Calculated properties

Q: What does r²SCAN+rVV10 give for a free-standing (-111) slab of monoclinic (P21/c) ZrO₂ with 6 cation layers (bare, 1 La_Zr + 1 F_O per 44 Å² cell, dopants in the second cation layer) (remark: this method missed its lab check)?
A: The segregation energy from the film's middle (negative if favorable) is -0.093 eV per La.

Q: What does r²SCAN+rVV10 give for an unsupported (101) thin film of I41/amd anatase TiO₂ with a thickness of 6 metal-atom layers (2×1 cell, bare, 2 La_Ti + 1 V_O per 39 Å² cell, dopants in the second cation layer) (remark: this method missed its lab check)?
A: The segregation energy from the film's middle (negative if favorable) is -0.075 eV per La.

Task: estimate the LDA on r²SCAN+rVV10 geometries result for a polar o-phase (Pca21) Hf₀.₅Zr₀.₅O₂ (010) film with 6 layers of metal ions and vacuum on both sides (polar axis c, Hf and Zr in alternate planes, 2×1 cell, bare, doped with 1 La for Hf and 1 interstitial H per 53 Å² cell, dopants in the outermost cation layer) (remark: the same calculation in r2SCAN+rVV10 missed its lab check; the doped film is only metastable with the dopants in the middle; includes a lasting rearrangement of the host with the dopants in the middle).
Answer: segregation energy from the film's middle (negative if favorable) -1.513 eV per La